First-principles data

| Formula | Space group | Case | Method | CBM depth below vacuum [eV] |
|---|---|---|---|---|
| H₄MgCdO₄ | C2/m | nanosheet, 1-layer | PBEsol+D3(BJ) | 1.3 |
| ordered Sc₀.₅In₀.₅N (110) surface | P4/mmm | film 9.2 angstroms in thickness | DFT (LDA) | 3.8 |